- Al8Ni4Sr (I4/mmm): r2SCAN meta-GGA unscreened plasma frequency 3.92 eV, Fermi-surface rms average of v_F 5.43 ×10⁵ m/s, resistivity–mean free path product (ρλ) 19.7 ×10⁻¹⁶ Ω m², lowest free-carrier plasma energy 3.37 eV, highest plasma frequency ω_p in any direction 4.16 eV, ρ_0λ along the best axis 18.0 ×10⁻¹⁶ Ω m²
- Sn2NpCl8 (C2/m): r2SCAN+rVV10 mean atomic volume 29 Å³ per atom
- Au3AgHf2 (P4mm): r2SCAN meta-GGA mean atomic volume 18 Å³ per atom
- Ga2NiV (P4/mmm): r2SCAN meta-GGA average V Bader charge 0.89 e, average Ni Bader charge -0.53 e, average Ga Bader charge -0.18 e
- Na4MgS6C6N6 (P-31c): r2SCAN meta-GGA elastic stiffness constant C11 25.9 GPa, elastic stiffness constant C12 6.3 GPa, elastic stiffness constant C13 6.1 GPa, elastic stiffness constant C33 32.8 GPa, elastic stiffness constant C44 7.2 GPa, elastic stiffness constant C15 -2.0 GPa
- BaLi2SiS4 (I-42m): r2SCAN shifted to the HSE06 gap optical absorption edge at 1 μm⁻¹ (direct transitions only) 4.81 eV, calculated E_onset − E_g 1.11 eV, optical absorption edge at 10 μm⁻¹ (direct transitions only) 4.98 eV, optical absorption coefficient for vertical transitions at a wavelength of 589 nm 0.00 per μm, ideal solar cell efficiency η (thickness L = 0.5 μm, direct absorption) 0.0 %
- Yb3Ge5 (P-62m): r2SCAN meta-GGA ⟨V_Bader⟩(Yb) 16.5 Å³, ⟨V_Bader⟩(Ge) 24.3 Å³
- TmAgSn (P63mc): r2SCAN meta-GGA unscreened plasma frequency 2.08 eV, Fermi-surface rms average of v_F 5.62 ×10⁵ m/s, resistivity–mean free path product (ρλ) 69.1 ×10⁻¹⁶ Ω m², lowest free-carrier plasma energy 1.43 eV, highest plasma frequency ω_p in any direction 2.33 eV, ρ_0λ along the best axis 56.4 ×10⁻¹⁶ Ω m²
- Ga2Ca3N4 (C2/m): r2SCAN+SOC valence-band spin splitting 0.00 meV, spin-splitting coefficient α_VB 0.00 eV Å, conduction-electron spin splitting 0.00 meV, SOC-induced spin-splitting parameter α (conduction band) 0.00 eV Å
- Mg6Ge2Si (Immm): r2SCAN meta-GGA elastic stiffness constant C44 49.1 GPa, elastic stiffness constant C55 51.8 GPa, elastic stiffness constant C66 49.1 GPa
- Tl3KRb4I8 (R-3m): r2SCAN+rVV10 ⟨V_Bader⟩(Rb) 30.4 Å³, ⟨V_Bader⟩(K) 23.1 Å³, ⟨V_Bader⟩(Tl) 34.7 Å³, ⟨V_Bader⟩(I) 59.1 Å³
- KTl2TiBr6 (P-1): HSE06 hybrid DFT largest magnitude of the magnetisation integrated over one Ti-centred atomic sphere 0.87 μB
- Ca2Ir4CuGe3 (P-4m2): r2SCAN meta-GGA optical absorption per unit volume of a small spherical particle in water between 400 and 700 nm 18 μm²/μm³, optical absorption per unit volume of a small spherical particle in water between 700 and 1350 nm 5.0 μm²/μm³
- Pd4W (R-3m): r2SCAN meta-GGA optical absorption per unit volume of a small spherical particle in water between 400 and 700 nm 12 μm²/μm³, optical absorption per unit volume of a small spherical particle in water between 700 and 1350 nm 2.7 μm²/μm³
- Ir5Ti2Ge (Pbam): r2SCAN meta-GGA product of resistivity and electron mean free path along the least favourable axis 38.4 ×10⁻¹⁶ Ω m²
- Ba3SrRu2O9 (C2/c): r2SCAN meta-GGA number of 5p electrons per barium atom in filled states 5.9, barium 5p band centre (filled states only, valence band top at zero) -11.56 eV, number of 4d electrons per ruthenium atom in filled states 5.6, ruthenium 4d band centre (filled states only, valence band top at zero) -4.12 eV, number of 2p electrons per oxygen atom in filled states 5.1, oxygen 2p band centre (filled states only, valence band top at zero) -2.60 eV